DFT results

Crystal	Case	Method	Remark	Core-level O 1s binding energy (from the vacuum level of the adsorbate-free surface, calibrated to one measured line) [eV]	Core-level O 1s binding-energy shift (relative to the substrate's own line) [eV]
surface-hydroxylated m-HfO2(001) (7.6 OH_br/nm²)	surface O atom (bonded to 2 Hf, and to Hf of the adsorbate; accepting an H bond from O; 0.2 Å below the adsorbate-free surface's top heavy atom) beside intact adsorbed HfCp(NMe2)3, adsorbate coverage of 0.95 per nm²	PBEsol ΔSCF on r2SCAN+rVV10 geometries	its lab check passed, but had no case like this; partly dissociated, with a bond stretched by over 18%; at best metastable, as a reacted form is lower	535.33	-0.07